We ran HSE on Mg2BiO4 (Fd-3m, no. 227) and found that its theoretical E_g is 0.73 eV.